Simulation summary

According to rev-vdW-DF2, SiF2 adsorbed on the bare (110) facet of Mo (coverage 0.89 per nm², intact) has a shortest Si_ads–Mo_surf bond distance of 2.46 angstrom.